First-principles data

| Crystal | Space group | System | Functional | Remark | Result |
|---|---|---|---|---|---|
| tetragonal ordered Cd0.5Hg0.5S | P-4m2, no. 115 | - | DFT (PBEsol) | - | atomic volume 25.2 Å³/atom |
| orthorhombic Ba2Si | Pnma, no. 62 | - | HSEsol | doubtful: the step to a band edge, which was taken from another method's bands, may not hold here | calculated bandgap energy 0.00 eV |
| tetragonal ordered Ge0.75Si0.25 | P-4m2, no. 115 | +3% uniaxial strain along [001] | DFT (PBE) | - | E(ε) − E(0) 6.280 meV per atom; uniaxial stress σ (positive in tension) 2.957 GPa |
| L12 AgPt3 | - | - | DFT (PBEsol) | - | density of states N(E) averaged over approximately E_F ± 0.4 eV 0.870 states/eV per atom; VRH Young's modulus 203.5 GPa; maximum zone-centre vibrational frequency of the computational cell 205.3 1/cm; ΔE_mix vs. Fm-3m Pt and Fm-3m Ag 27.64 meV per atom |
| zinc-blende Si0.5Ge0.5 | F-43m, no. 216 | -0.5% biaxial strain in the (001) plane | DFT (PBEsol) | - | incompressibility 83 GPa |
| tetragonal Ga2AlP3 | I-4m2, no. 119 | - | DFT (PBEsol) | - | lowest optical-branch frequency at the BZ center (negative for an imaginary mode) 95.59 1/cm; κ_l,avg (300 K) 44.76 W/(m K); lattice thermal conductivity κ_⊥ (normal to c) at 300 K 48.06 W/(m K); average lattice thermal conductivity of the isotopically pure crystal at 300 K 45.96 W/(m K) |
| rhombohedral HfSiC2 | R3m, no. 160 | +2.4% biaxial strain in the (0001) plane | DFT (PBE) | doubtful | hole effective mass m_h* harmonically averaged over directions 1.502 m₀ |
| L11 PtCu | R-3m, no. 166 | - | r2SCAN meta-GGA | - | ρ_0λ along c 15.27 10⁻¹⁶ Ω m² |